First-principles data

AlLu3O6 (R3, #146), at p = 9 GPa | DFT-r2SCAN | calculated minimum direct band gap 4.941 eV
Sc8Te3Se (Amm2) | DFT-PBEsol | Debye temperature from elastic constants 326.8 K
Ga5NiTaTi (P4/mmm, #123) | DFT-PBEsol | transverse elastic wave velocity in the polycrystal 2.749 km/s | Debye temperature from elastic constants 371.8 K
SnPbS3 (P4/mbm, #127) | LC-ωPBE | calculated minimum direct band gap 5.313 eV; vs measured: SnPbS3 (orthorhombic, Pnma): band gap 1.05 eV